DFT results

Within r2SCAN+rVV10, polar orthorhombic (Pca21) Hf0.5Zr0.5O2 with Sc on 12.5% of the cation sites and W on 6.25% of the cation sites (stress-free, one quasi-random Hf13Zr13Sc4W2O64 cell) is found to have an average low-frequency dielectric constant at constant strain of 24.2, a low-frequency dielectric constant along [100], the long axis, at constant strain of 20.4, a strain-clamped static dielectric constant ε_bb of 26.3 and a low-frequency dielectric constant along [001], the polar axis, at constant strain of 25.7.
Within DFT-LDA, the 8-formula-unit PbTiO3 perovskite supercell with 6 Zr substituted for Ti (one quasi-random cell, stress-free, space group Cc, pseudocubic axes a ≤ b ≤ c, single domain at 0 K and fixed strain) (remark: the same calculation in r2SCAN+rVV10 missed its lab check; the cell is polar, so this may be a frozen ferroelectric's response) is found to have a directionally averaged static relative permittivity ε_r of 83.5, a static ε_r (E ∥ a) of 93.7, a zero-frequency dielectric constant for E ∥ b of 93.7 and a static ε_r along c of 63.1.